Computed values

r²SCAN predicts that the vacancy-hydrogen pair (Vac_N–H_i) in w-aluminum nitride (charge state -2) (remark: such values missed their lab check, which had only other elements) has an initial-state ΔEB(Al 2p) w.r.t. perfect crystal (one atom at r = 3.5 Å from defect center, higher-valued of 2 site types at this r) of -0.80 eV. r²SCAN predicts that the carbon-chlorine pair (CO–ClO) in α-alumina in R-3c (charge state +1) (remark: such values missed their lab check, which had only other elements) has an Al 2p binding energy shift relative to defect-free bulk in the initial-state approximation (single atom 1.8 Å from the defect centre) of 0.22 eV, an Al 2p binding energy shift relative to defect-free bulk in the initial-state approximation (single atom 2.3 Å from the defect centre) of -0.13 eV, an Al 2p binding energy shift relative to defect-free bulk in the initial-state approximation (single atom 2.4 Å from the defect centre) of -0.13 eV, an initial-state ΔEB(Al 2p), defective minus perfect crystal, for a single atom 2.6 Å from the defect centre (lower signed value of 2 site types there) of 0.00 eV, an initial-state ΔEB(Al 2p) w.r.t. perfect crystal (one atom at r = 2.6 Å from defect center, higher-valued of 2 site types at this r) of 0.56 eV and an Al 2p binding energy shift relative to defect-free bulk in the initial-state approximation (single atom 2.8 Å from the defect centre) of 0.56 eV.